First-principles data

- CuFeSe4 [P21/c]: r2SCAN + SOC magnetocrystalline anisotropy K 0.46 MJ/m³, MAE 0.33 meV per magnetic atom
- ErSb on ZnO(000-1): r²SCAN interfacial energy per unit area (γ_int) -2.36 J/m2
- AuI4NaO12 [P21/c], Mössbauer hyperfine parameters of 197Au: r²SCAN Au Mössbauer ΔEQ 0.72 mm/s, electric field gradient (EFG) Vzz at gold nuclei 6.73 ×10²¹ V/m², η of the EFG at Au 0.09
- IrPtTi2 [P4/mmm]: r²SCAN magnitude of the Ir quadrupole coupling constant 87.7 MHz, highest pure quadrupole resonance frequency of iridium 43.8 MHz, electric field gradient (EFG) Vzz at platinum nuclei 3.68 ×10²¹ V/m², η of the EFG at Pt 0.00
- zinc-blende AlP [F-43m]: r²SCAN (remark: signs depend on the cell's orientation) EO coefficient r41 -0.80 pm/V
- MnMo8 [I4/mmm]: r²SCAN critical temperature for antiferromagnetic order 642 K, mean-field estimate of the ordering temperature 745 K, TCW 137 K, bandwidth of the spin-wave dispersion 188 meV
- InS [P63/mmc], holes: HSE06 + SOC 300 K Seebeck coefficient when doped to 1e+21 carriers per cubic centimeter 32 μV/K
- AuCs3Ge4 [Pmmn]: r²SCAN electric field gradient (EFG) Vzz at gold nuclei -46.4 ×10²¹ V/m², η of the EFG at Au 0.09, magnitude of the Au quadrupole coupling constant 614 MHz, highest pure quadrupole resonance frequency of gold 307 MHz
- FeIO6Rb [P312]: r²SCAN in-plane (ab) electron effective mass 16 m₀
- Ti4Zr3 [P63/m]: r²SCAN electron population outside the atomic regions per formula unit 0.18
- tetragonal Hf2Si(001)/orthorhombic PbBr2(100): r2SCAN+rVV10 with HSE06 band edges (remark: this method failed a lab check: a barrier's change between two metals on one substrate) φBn 1.09 eV
- CdHgSe2 [R3m]: r2SCAN+rVV10 electric field gradient (EFG) Vzz at mercury nuclei -0.48 ×10²¹ V/m², η of the EFG at Hg 0.00, magnitude of the Hg quadrupole coupling constant 4.46 MHz, highest pure quadrupole resonance frequency of mercury 2.23 MHz
- BBaIr2P [I4mm]: r²SCAN magnitude of the Ir quadrupole coupling constant 299 MHz, highest pure quadrupole resonance frequency of iridium 165 MHz
- filled skutterudite As12BaFe4: r²SCAN average Ba Bader charge 1.24 e, average Fe Bader charge 0.32 e, average As Bader charge -0.21 e
- AuBaTe3Y [Cmcm], Mössbauer hyperfine parameters of 197Au: r2SCAN+rVV10 Au Mössbauer ΔEQ 0.55 mm/s, electric field gradient (EFG) Vzz at gold nuclei 4.64 ×10²¹ V/m², η of the EFG at Au 0.88
- Sr5Ge2N6 [C2/c], holes: HSE06 + SOC 300 K Seebeck coefficient when doped to 1e+21 carriers per cubic centimeter 74 μV/K